DFT results

We ran r2SCAN meta-GGA on Sn substituting for N at the (111) coherent twin boundary in cubic BN (boron nitride) [F-43m] (a rotation twin, charge -1) and found that its Bader charge of Sn at the site nearest the fault plane is 0.55 e, its nearest-neighbor distance of Sn on the site nearest the fault plane is 1.926 angstrom, its QTAIM charge of Sn at a site remote from the fault is 0.56 e and its nearest-neighbor distance of Sn far from the fault is 1.923 angstrom.
We ran HSE06 on r²SCAN+rVV10 geometries on the antipolar Pbca polymorph of Hf₀.₅Zr₀.₅O₂ co-substituted with gadolinium (12.5% of metal sites) and silicon (6.25% of metal sites) and compensated by oxygen vacancies (3.12% of oxygen sites) (stress-free, one quasi-random Hf13Zr13Gd4Si2O62 cell) (remark: not checked against measurements; a more distorted form of the stress-free polar phase is lower) and found that its energy relative to the polar orthorhombic Pca2_1 phase is 18.3 meV per formula unit.
We ran B3LYP-D4/C-PCM with no outer waters on [NbOCl₂(OH)₃]²⁻(aq) (distorted octahedral, singlet) and found that its minimum bond length r_min(Nb–Cl) is 2.580 angstrom, its largest niobium–chlorine bond distance is 2.869 angstrom, its d(Nb–O_oxo) is 1.744 angstrom, its shortest Nb–OH bond length is 1.987 angstrom and its longest Nb–OH bond is 1.993 angstrom.
We ran RPBE//rev-vdW-DF2 on the reaction NH₃* + I* → NH₂* + HI* on Ni-terminated δ-Ni₂Si(100) (axes b < a < c) and found that its activation energy relative to the separately adsorbed reactants is 2.08 eV.
We ran transition-state theory on r²SCAN+rVV10 on MoCl5 adsorbed on a full inhibitor layer of diethyl disulfide (bound by Et2S2 → 2 C2H5S*; 2.6 per nm²), less one molecule per cell, on clean Mo(110) surface (1.54 nm² cell) (remark: not checked against measurements; the inhibitors move aside, over an unknown barrier; with estimated vibrations) and found that its molecular desorption activation energy from the local Arrhenius slope at 400 °C is 6.62 eV, its log10 of the prefactor of molecular desorption in s⁻¹ at 400 °C is 18.1, its log10(k_des/s⁻¹) for molecular desorption at 250 °C is -45.8, its log10(k_des/s⁻¹) for molecular desorption at 400 °C is -31.5 and its log10(k_des/s⁻¹) for molecular desorption at 550 °C is -22.5.
We ran PBE0-D3(BJ)//ωB97X-D3(BJ) on gaseous OsO2Cl (name: chlorodioxoosmium) (remark: not checked against measurements) and found that its vertical IE is 10.11 eV, its ionization energy (adiabatic) is 9.92 eV, its vertical EA is 2.54 eV, its EA_adiab is 2.70 eV and its vertical detachment energy of the anion is 2.94 eV.
We ran r2SCAN meta-GGA on polar orthorhombic (Pca21) ZrO2 with Mn on 6.25% of the cation sites and compensating vacancies on 3.12% of the O sites (stress-free, one quasi-random Zr30Mn2O62 cell) and found that its direction-averaged clamped-strain static permittivity is 25.4, its ε_aa(0) at fixed strain, a being the long axis is 21.5, its ε_22(0), electronic plus ionic, at fixed strain is 26.5 and its static dielectric constant along the polar c axis at fixed strain is 28.3.
We ran optB88-vdW//rev-vdW-DF2 on C₂H₅(ads) → C₂H₄(ads) + H(ads) on IrAl(110) with mixed Al/Ir termination (remark: not checked against measurements) and found that its reaction energy for separately adsorbed reactants and products is -0.52 eV.